formula  space group  case  theory  remark  result
dolomite-type SrSnB2O6  -  neutral Va_O  r²SCAN+rVV10  -  vacancy-induced change in total magnetic moment 0.00 μ_B
Cu2CoMnO4  P2/m  -  r²SCAN+U  -  rigidity modulus 52 GPa; Young's modulus 140 GPa
Cs12HfSiTe2F16  P4/mmm  -  G₀W₀@r²SCAN  -  calculated Eg (G0W0) 4.60 eV
chalcopyrite BeGeP2  -  -  G₀W₀@r²SCAN (with r²SCAN's spin-orbit coupling added)  -  minimum vertical band gap from one-shot GW with spin-orbit coupling 2.08 eV; calculated energy difference between the lowest direct and fundamental quasiparticle gaps (G₀W₀ including spin–orbit coupling) 0.29 eV
cobalt rhodium zinc telluride CoRhZnTe  No. 115  -  r2SCAN  -  atomic volume 18.6 Å3/atom
BaTaO3  Pm-3m  (111) surface  r²SCAN+rVV10  -  surface energy γ 1.74 J/m²
Sc2Ge2O7  No. 15  -  r2SCAN  -  rigidity modulus 60 GPa; Young's modulus 157 GPa
strontium tungsten oxide Sr3WO6  No. 148  (11-20) surface  G₀W₀@r²SCAN, with the vacuum from r²SCAN  from the mean of two faces 0.7 eV apart; about 0.3 eV less on a face of like energy  IP (G0W0, most stable surface) 5.94 eV; E_vac − E_CBM (G0W0, most stable face) 0.55 eV